Simulation summary

Compound; Space group; Method; Formation enthalpy [eV/atom]
B5P3As2; Imm2, #44; DFT-r2SCAN; -0.33
BiSbSeTe2; P2/m, #10; rev-vdW-DF2; -0.24
BaSrCu4O4; I-4m2, #119; DFT-PBEsol; -1.39
CsRbSnI6; F-43m; revTPSS; -1.06
Mg3CdHg5Zn3S12; P31m, #157; DFT-PBEsol; -0.65
TaNbC2; P-6m2, #187; DFT-PBEsol; -0.45
Hf4NiP; P4/mcc; DFT-PBEsol; -0.70
CdHgZn2S4; P3m1; PET-OMAD-S (machine-learned potential); -0.59